When the (201) surface of TaPt [P4/mmm] is calculated with r²SCAN, the work function Φ is 4.66 eV. We ran r2SCAN+rVV10 on the (110) surface of Rh₂ZnTe [Fm3̄m] and found that its work function Φ is 4.59 eV. When the (410) surface of BaPdSi [P2₁3] is calculated with r²SCAN, the work function Φ is 2.96 eV. When the (111) surface of Ni₁₇B₈ [Fm3̄m] (without spin polarization) is calculated with r²SCAN, the work function Φ is 4.48 eV. We ran r²SCAN on the (111) surface of Mg2Ti6C7 [Fm-3m] and found that its work function Φ is 4.19 eV. We ran r²SCAN on the (113) surface of W3Ni4Pd4 [C2/m] (no spin) and found that its work function Φ is 5.01 eV. We ran r²SCAN on the (100) surface of Ba₃SiO₄ [I4/mcm] and found that its work function Φ is 2.21 eV. We ran r²SCAN on the (110) surface of Ca2NiSi3 [Fmmm] (no spin) and found that its work function Φ is 3.78 eV.